Calculations on a surface Si atom (bonded to 4 Co and 3 Si; 1.4 Å below the surface's top heavy atom; one of 9 alike) of CoSi2(111) (bare, Si-Co-Si termination) with r2SCAN+rVV10 yield a d_min(Si–Co) of 2.30 Å, a longest Si–Co bond length of 2.31 Å, a lower end of the Si–Si bond-length range of 2.60 Å and a maximum Si–Si bond length of 2.61 Å.